DFT results

- AuFeOS (R3m), -1.2% biaxial strain in the (0001) plane: r²SCAN (remark: doubtful: the average over energy may be far from the value at the Fermi level itself, and can even change the other way) DOS within ~0.2 eV of E<sub>F</sub> 0.362 states/eV per atom, mean Fermi speed 3.572 10⁵ m/s, spin polarisation of the electronic states near the Fermi level -18.84 %